Se4TeV (C2/m, No. 12)
functional: r2SCAN+rVV10
exfoliation energy: 18.8 meV Å⁻²
energy of exfoliation: 76 meV atom⁻¹
exfoliation energy E_exf referenced to a more stable stacking sequence: 19.9 meV Å⁻²
single-layer electronic density of states at the Fermi energy: 0.17 per eV per atom
single-layer band overlap: 0.33 eV

HgNd2O4 (001) surface (C2/m, No. 12), top layer O, then Hg, from the bulk band edges
functional: HSE06 hybrid DFT
remark: 4f levels left out
ionization potential: 6.89 eV